CrNi3Mo4B4 [Aem2]
functional: HISS
remark: doubtful: it includes the strain energy of another functional's geometry
energy of mixing from CrMoB and NiMoB in the P4/nbm structure: 4.820 meV/atom